* tetragonal Mn7Sn (space group I4/mmm): DFT (PBEsol) (remark: not the ground state; doubtful) E_form 0.08 eV per atom
* tetragonal Au2SnSb (space group P4/mmm), -1.6% uniaxial strain parallel to [110]: DFT (LDA) electronic DOS in a window of about ±0.2 eV centered on the Fermi energy 0.440 states/eV per atom, mean Fermi velocity ⟨v_F⟩ 11.53 10⁵ m/s
* monoclinic H2V2O5 (space group C2/m), biaxial ε_∥ = +1.2%, (001) plane: PET-OMat-S (machine-learned potential) energy difference ΔE with respect to the unstrained lattice 2.328 meV/atom, mean in-plane stress (negative in compression) 3.116 GPa
* tetragonal BaCu2P2 (space group P4/nmm): PET-OMat-S (machine-learned potential) elastic modulus C44 63.70 GPa, Poisson's ratio (Voigt–Reuss–Hill average) 0.274, isotropic aggregate V_P 4.626 km s⁻¹, polycrystalline shear wave velocity 2.583 km s⁻¹, elastic Debye temperature θ_D 324.1 K
* rhombohedral Ca2Rh3Zn (space group R-3m): PBEsol+DMFT long-time d-shell moment in the paramagnet (maximum over sites) 0.115 μB, max. instantaneous d moment 1.086 μB, mass enhancement m*/m 1.215
* orthorhombic Cd3MnS3Se (space group Amm2): hybrid DFT (HSE06) calculated VBM–CBM gap 1.93 eV
* tetragonal H4NI (space group P4/nmm): HSE06+D3(BJ) calculated minimum direct band gap 4.846 eV
* tetragonal PbZnSTe (space group I-4m2): DFT (PBEsol) E_form -0.24 eV per atom